Si3As4 in P-43m by r2SCAN+rVV10 → mass per unit volume 4.27 g/cc, energy above the convex hull of competing phases 53 meV per atom, cohesive energy (E_coh) 3.87 eV/atom
bismuth indium oxide BiInO4 in P2/c, #13 by r²SCAN → mass per unit volume 8.22 g/cc, energy above the convex hull of competing phases 28 meV per atom, cohesive energy (E_coh) 3.97 eV/atom
Heusler Ru2MnGa in Fm-3m by r²SCAN → mass per unit volume 10.26 g/cc, energy above the convex hull of competing phases -73 meV per atom, cohesive energy (E_coh) 5.00 eV/atom, DOS at the Fermi level 0.43 per eV per atom
Ti3Pd2 intermetallic in P4/mmm, #123 by GGA-PBEsol → mass per unit volume 7.74 g/cc, energy above the convex hull of competing phases 52 meV per atom, DOS at the Fermi level 1.12 per eV per atom
scandium gallium oxide Sc9Ga3O2 in P-3m1, #164 by r²SCAN → mass per unit volume 4.31 g/cc, energy above the convex hull of competing phases 23 meV per atom, cohesive energy (E_coh) 4.86 eV/atom, DOS at the Fermi level 0.51 per eV per atom
sodium copper sulfide NaCu3S3 in R-3, #148 by r²SCAN → mass per unit volume 4.08 g/cc, energy above the convex hull of competing phases 31 meV per atom, cohesive energy (E_coh) 3.60 eV/atom, DOS at the Fermi level 0.80 per eV per atom
germanium tetrafluoride in I-43m, #217 by r2SCAN+rVV10 → mass per unit volume 3.37 g/cc, energy above the convex hull of competing phases 25 meV per atom, cohesive energy (E_coh) 4.07 eV/atom [experimental value: density = 3.148 g/cm³ (solid)]
Ca2Ni5Cu12 intermetallic in R-3m, #166 by r²SCAN → mass per unit volume 7.60 g/cc, energy above the convex hull of competing phases 14 meV per atom, cohesive energy (E_coh) 3.96 eV/atom, DOS at the Fermi level 0.43 per eV per atom
Ca10P6O24Se in P-3, #147 by r²SCAN → mass per unit volume 3.27 g/cc, energy above the convex hull of competing phases -18 meV per atom, cohesive energy (E_coh) 5.85 eV/atom
Sc2CoAgSn2 intermetallic in P3m1, #156 by r2SCAN+rVV10 → mass per unit volume 6.92 g/cc, energy above the convex hull of competing phases 41 meV per atom, cohesive energy (E_coh) 4.39 eV/atom, DOS at the Fermi level 0.52 per eV per atom
zinc sulfate in Cmcm, #63 by r2SCAN+U → mass per unit volume 4.03 g/cc, energy above the convex hull of competing phases -52 meV per atom [experimental value: ZnSO4 (orthorhombic, Pnma): density = 3.8 g/cm³ (298 K)]
HoMnAl in Imma by r²SCAN → mass per unit volume 6.94 g/cc, energy above the convex hull of competing phases -16 meV per atom, DOS at the Fermi level 0.79 per eV per atom
rubidium copper tantalum telluride RbCu2TaTe4 in Ama2, #40 by r²SCAN → mass per unit volume 5.84 g/cc, energy above the convex hull of competing phases -8 meV per atom, cohesive energy (E_coh) 3.76 eV/atom
calcium sulfide Ca4S3 in I-43d, #220 by r2SCAN+rVV10 → mass per unit volume 2.80 g/cc, energy above the convex hull of competing phases 353 meV per atom, cohesive energy (E_coh) 4.36 eV/atom, DOS at the Fermi level 0.44 per eV per atom
yttrium uranium oxide Y6UO12 in R-3, #148 by r²SCAN → mass per unit volume 5.98 g/cc, energy above the convex hull of competing phases -24 meV per atom, cohesive energy (E_coh) 7.22 eV/atom
GeTe2 in P21/c by r2SCAN+rVV10 → mass per unit volume 5.47 g/cc, energy above the convex hull of competing phases 29 meV per atom, cohesive energy (E_coh) 3.04 eV/atom
gray arsenic by LDA → mass per unit volume 6.09 g/cc, energy above the convex hull of competing phases 0 meV per atom, DOS at the Fermi level 0.08 per eV per atom [experimental value: density = 5.73 g/cm³ (gray arsenic (α))]
ordered In0.25Al0.75Sb in P-43m, #215 by r2SCAN+rVV10 → mass per unit volume 4.66 g/cc, energy above the convex hull of competing phases 6 meV per atom, cohesive energy (E_coh) 3.36 eV/atom
LaIn3 intermetallic in Pm-3m, #221 by r²SCAN → mass per unit volume 7.41 g/cc, energy above the convex hull of competing phases 10 meV per atom, cohesive energy (E_coh) 3.37 eV/atom, DOS at the Fermi level 0.58 per eV per atom
strontium bismuth oxide SrBi2O4 in C2/m, #12 by r2SCAN+rVV10 → mass per unit volume 7.59 g/cc, energy above the convex hull of competing phases -23 meV per atom, cohesive energy (E_coh) 4.51 eV/atom [experimental value: density = 7.392 g/cm³ (from XRD lattice parameters)]
CdAg2SiSe3S in Cm, #8 by r²SCAN → mass per unit volume 5.24 g/cc, energy above the convex hull of competing phases 33 meV per atom, cohesive energy (E_coh) 3.22 eV/atom
CaMg8Al4 intermetallic in I4/mmm, #139 by r²SCAN → mass per unit volume 2.03 g/cc, energy above the convex hull of competing phases 22 meV per atom, cohesive energy (E_coh) 2.39 eV/atom, DOS at the Fermi level 0.40 per eV per atom
Ca13Pr2 intermetallic in P-1, #2 by r²SCAN → mass per unit volume 2.10 g/cc, energy above the convex hull of competing phases 30 meV per atom, DOS at the Fermi level 0.90 per eV per atom
FePd4 intermetallic in I4/m, #87 by r²SCAN → mass per unit volume 11.01 g/cc, energy above the convex hull of competing phases 26 meV per atom, cohesive energy (E_coh) 4.34 eV/atom, DOS at the Fermi level 0.82 per eV per atom